Simulation summary

DFT (r2SCAN) run on random zinc-blende ZnSe0.5S0.5 alloy finished: lattice constant a = 5.527 Å, mean Se-Zn bond length = 2.441 Å, mean S-Zn bond length = 2.348 Å
LDA on PBEsol geometries run on Ti3Al (P63/mmc), randomly placed Ti vacancies, 6.2 per 100 lattice sites, or 8% of the Ti sites finished: g(EF), electronic density of states per atom at the Fermi level = 1.0 states/(eV atom)
PW6B95-D3(BJ)//ωB97X-D3(BJ) run on reactant-side complex (gas-phase protolysis, InCl₃ + HCOOH → In(HCOO)Cl₂ + HCl), multiplicity: singlet (remark: not checked against measurements) finished: enthalpy relative to the separated reactants at 298 K = -89.5 kJ mol⁻¹
HISS + one-dimensional multiphonon theory with HSE06 coupling run on sapphire (Al₂O₃), P-on-O substitution (P_{O}), total spin moment of 0 μB in the +1 charge state and 1 μB in the 0 charge state (remark: a lower electronic state was found; one vibration describes it poorly; other routes probably dominate; such values missed their lab check badly, and real capture can be far faster) finished: electron trapping cross-section at 300 K, direct multiphonon mechanism, trap charge +1 before capture = 7.8e-18 cm²
DFT (r2SCAN) run on •Si≡Si_2O defect in the near-interface region of HfO₂/SiO₂ on (001)-oriented Si (structural model 2), 0.5 Å into the Si from interface 4, the lower (001) face of Si against SiO2, total charge 0, reaction: Si• + H2 → Si-H + H (remark: one path at one site in one model; the released atom ends up bonded, not free; the same calculation in HSE06 missed its lab check) finished: ETS − EIS = 0.87 eV, barrier height for the reverse reaction = 1.11 eV, reaction energy (negative = exothermic) = -0.24 eV
HSE06 on r2SCAN+rVV10 geometries run on a free-standing (001) film of 6 cation layers cut from monoclinic (P21/c) ZrO2, with 4 H2O taken up on each face per 27 Å² cell (remark: this method missed its lab check; some molecules are loosely bound and turn easily; sensitive to the arrangement of H; the k-mesh can miss a band edge) finished: depth of the bulk valence band maximum below the average of the two surface vacuum levels = 7.55 eV
DFT (r2SCAN) run on amorphous oxide with a metal composition of In:Ga:Zn = 2:1:1, O atom (bonded to 2 In and 1 Ga; 3.15 Å from the defect) at an O vacancy holding one H (charge -1; as H on metal; the missing O was bonded to 3 In and 1 Zn; nearest metals Zn at 1.9 Å, In at 2.2 Å, In at 2.2 Å, In at 2.8 Å and Zn at 3.5 Å) (remark: such values missed their lab check; a learned potential made the glass; it may ionize in a larger cell; metals trap two of the electrons, and in HSE06 such forms are almost never as stable as charge +1) finished: C_Q (e²qQ/h) of ¹⁷O = 5.03 MHz, quadrupolar asymmetry parameter ηQ = 0.34
r2SCAN+rVV10//rev-vdW-DF2 run on CH₂CO* → CH₂C* + O* on Ir(211) (remark: the same calculation in rev-vdW-DF2 missed its lab check) finished: energy barrier for the surface reaction from the adsorbed initial state = 0.40 eV, transition-state level on the energy profile, with the gas-phase reactant as zero = -2.04 eV
RPBE//rev-vdW-DF2 run on incoming H atom adsorbed on Mo(110) with 14.3 Si per nm² already on the surface, surface cell area 1.75 nm² (remark: the same calculation in rev-vdW-DF2 missed its lab check on clean surfaces; the surface itself rearranges) finished: formation energy referenced to gas-phase H₂ = -0.33 eV
B2GP-PLYP-D3(BJ)//ωB97X-D3(BJ) run on the gas-phase dissociative ionization e⁻ + Pd(O2CH)2 → Pd(O2CH) + O2CH⁺ (rearranged) + 2 e⁻ (remark: not checked against measurements) finished: 0 K thermochemical threshold energy = 10.82 eV
DFT (r2SCAN) run on Ge (Fd-3m), B on Ge's site at the Lomer edge dislocation, Burgers vector 1/2⟨110⟩, line along ⟨110⟩, glide plane (001), core structure: 5/7 ring, one defect per 16.1 Å of line (remark: the crystal between the cell's cores is strongly sheared) finished: dNN(B), bulk, q = -1 = 2.15 Å, net charge on the boron atom from Löwdin population analysis, for the bulk defect with total charge -1 = -0.58 e
LAK ΔSCF on r2SCAN geometries run on m-phase HfO₂(010) film between TiN(001) contacts, O atom (bonded to 3 Hf at 1.99 to 2.15 Å; 2.6 Å from the defect's centre; 4.1 Å into the monoclinic HfO2(010) from the electrode's outer plane) at interstitial N (2.1 Å into the monoclinic HfO2(010) from the electrode's outer plane) in a stack (remark: atoms' shifts narrowly missed their lab check; one small model of the interface; the stack has a lower, rebuilt form; includes a wider rearrangement of the stack; atoms move off their sites; the oxide's binding energies are probably too high) finished: O 1s binding energy relative to the Fermi level, calibrated to one measured line = 530.97 eV
DFT (r2SCAN) run on polar orthorhombic (Pca21) ZrO₂ with Sr on 6.25% of the cation sites and compensating vacancies on 3.12% of the O sites, (111) layer strained biaxially by 0%, random alloy modelled by a single Zr₃₀Sr₂O₆₂ SQS, no domain walls, long axis as 1 and polarization direction as 3, fluorite taken as the nonpolar reference (remark: not checked against measurements) finished: elastic modulus C11 = 320 GPa, elastic modulus C22 = 335 GPa, elastic modulus C33 = 344 GPa, elastic modulus C23 = 112 GPa, elastic modulus C13 = 100 GPa, elastic modulus C12 = 125 GPa
HSE06 on r2SCAN geometries run on amorphous In-Ga-Zn oxide (In:Ga:Zn = 1:3:2), O atom (bonded to 1 In, 1 Ga and 2 Zn; 3.64 Å from the defect) at interstitial H (charge -1; as H on metal; nearest metals Zn at 1.6 Å, Ga at 1.8 Å, Zn at 2.8 Å, Zn at 2.9 Å and Ga at 2.9 Å) (remark: such values missed their lab check; a learned potential made the glass; usually not the lowest form at this charge) finished: C_Q (e²qQ/h) of ¹⁷O = -4.01 MHz
B3LYP-D4/C-PCM run on the second transition state in the aqueous cleavage of the Si-C bond of Si(OH)3-CH2SiH3 (a cluster model of SiC or SiCO) by water, 4 further explicit waters, in pure water, associative path; at this point: Si-C breaks and H transfer finished: distance between the central Si and the leaving C = 2.834 Å, magnitude of the unstable-mode frequency = 258 1/cm
CCSD(T)//ωB97X-D3(BJ) run on gas-phase dissociative ionization e⁻ + SiMe3(OEt) → SiMe3 + OEt⁺ (rearranged) + 2 e⁻ (remark: not checked against measurements) finished: 0 K thermochemical threshold energy = 11.43 eV